Calculated properties

tetragonal CsHICl [P4/mbm, No. 127] by an optimally tuned hybrid (PBE-based, with a spin-orbit correction) => calculated E_g,dir − E_g,fund (OT hybrid functional) 0.00 eV
monoclinic GaScO3 [C2/m, No. 12] by an optimally tuned hybrid (PBE-based, with a spin-orbit correction) => calculated E_g,dir − E_g,fund (OT hybrid functional) 0.00 eV
ZnO by an optimally tuned hybrid (PBE-based, with a spin-orbit correction) => calculated E_g,dir − E_g,fund (OT hybrid functional) 0.00 eV
3R-InCuO2 by an optimally tuned hybrid (PBE-based, with a spin-orbit correction) => calculated E_g,dir − E_g,fund (OT hybrid functional) 0.94 eV
orthorhombic KP2N3F2 [Pnc2, No. 30] by an optimally tuned hybrid (PBE-based) => calculated E_g,dir − E_g,fund (OT hybrid functional) 0.00 eV, optimally tuned short-range exact-exchange fraction 32.7 %, spread of the WF selected for tuning 2.03 Å²
tetragonal GeSF2 [I-4m2, No. 119] by an optimally tuned hybrid (PBE-based, with a spin-orbit correction) => calculated E_g,dir − E_g,fund (OT hybrid functional) 0.19 eV
monoclinic RbIF2 [C2/m, No. 12] by an optimally tuned hybrid (PBE-based, with a spin-orbit correction) => calculated E_g,dir − E_g,fund (OT hybrid functional) 0.18 eV
monoclinic KNO [C2/m, No. 12] by an optimally tuned hybrid (PBE-based) => calculated E_g,dir − E_g,fund (OT hybrid functional) 0.34 eV, optimally tuned short-range exact-exchange fraction 39.0 %, spread of the WF selected for tuning 3.22 Å²